Simulation summary

optB86b-vdW predicts that Sc4NO3 (Pm-3m) has a N(E) within ~0.2 eV of EF of 0.326 states/eV per atom.
DFT (r2SCAN) predicts that Ca5MgGe2O2 (Imm2) (remark: doubtful: the cell and its end members may not have kept one structure) has an excess enthalpy over a mechanical mixture of Imma Ca3GeO and Imma Mg3GeO of 14.70 meV per atom.
hybrid DFT (HSE06) predicts that NbWPd2 (Pmmm) has a computed energy band gap of 0.00 eV.
DFT (PBEsol) predicts that MgS2 (Pa-3) has a G_Hill of 38.21 GPa, an E_VRH of 95.99 GPa, an elastic stiffness coefficient c11 of 122.1 GPa, an elastic stiffness coefficient c12 of 37.32 GPa and an elastic stiffness coefficient c44 of 35.67 GPa.